Calculated properties

[HSE06] Sr8Co3N8 (C2/m): calculated energy band gap = 1.42 eV
[HSE06] SrZn2Bi2 (No. 164): calculated energy band gap = 0.00 eV
[HSE06] C6H9N3S (P-1): calculated energy band gap = 3.74 eV
[HSE06] C10H20O6 (No. 4): calculated energy band gap = 7.18 eV
[HSE06] gadolinium ruthenate (No. 227): calculated energy band gap = 1.56 eV
[HSE06] Li4MgGe2S7 (Cc): calculated energy band gap = 3.84 eV [experiment: Li4MgGe2S7 (monoclinic): band gap 4.12 eV]
[GW (G0W0 from r²SCAN)] Ba2BiSbO6 (No. 12): calculated energy band gap = 3.21 eV
[HSE06] aluminum oxyfluoride (No. 62): calculated energy band gap = 7.46 eV
[HSE06] K2ReI4Cl2 (No. 12): calculated energy band gap = 2.21 eV
[r²SCAN+rVV10] Cs2TiSe2S (No. 2): calculated energy band gap = 1.49 eV
[HSE06] NaSr3UO6 (R-3c): calculated energy band gap = 4.05 eV
[HSE06] LaAuGe (P63/mmc): calculated energy band gap = 0.00 eV
[r²SCAN+rVV10] K2GeTe5 (No. 140): calculated energy band gap = 0.34 eV
[r2SCAN] ZrZn2Sn (P4/mmm): calculated energy band gap = 0.00 eV
[HSE06] Sm2Fe2O3Se2 (No. 139) (remark: 4f levels left out): calculated energy band gap = 2.85 eV
[HSE06] C14H16Cl2N2O6 (No. 2): calculated energy band gap = 2.48 eV
[HSE06] niobium pentafluoride (No. 62): calculated energy band gap = 7.01 eV
[HSE06] barium zirconate (No. 148): calculated energy band gap = 5.88 eV [experiment: BaZrO3 (cubic perovskite, Pm-3m): band gap 5.3 eV]
[HSE06] La2MnN4 (No. 62): calculated energy band gap = 0.32 eV
[r²SCAN+U+rVV10] Rb2WOCl5 (No. 107): calculated energy band gap = 2.99 eV
[HSE06] Cs6H3IBr2 (No. 12): calculated energy band gap = 4.02 eV
[HSE06] Ra2NCl (R-3m): calculated energy band gap = 1.67 eV
[HSE06] Rb2AgLuF6 (No. 87): calculated energy band gap = 4.93 eV
[HSE06] cobalt(III) oxide (No. 60): calculated energy band gap = 3.60 eV [experiment: Co2O3 (phase not stated): band gap 1.8 eV (approximate value)]